DFT results

1. SiO₂/4H-SiC structure with polar interfaces, mean line of the regular Si atoms inside the 4H-SiC in a stack: PBEsol on HSE06 geometries (remark: one small model of the interface; the frozen core made Si's shifts 12% too large in test molecules) 1σ site-to-site variation in initial-state ΔBE(Si 2p) 0.14 eV
2. structural model 2 of SiO₂ on (001)-oriented Si, mean line of the regular Si atoms inside the Si in a stack: PBEsol on HSE06 geometries (remark: one small model of the interface; the frozen core made Si's shifts 12% too large in test molecules) 1σ site-to-site variation in initial-state ΔBE(Si 2p) 0.09 eV